Simulation summary

Compound, Symmetry, Functional, Calculated bandgap energy [eV]
Ca2FeNbO6, C2/c, HSE06 hybrid DFT, 2.4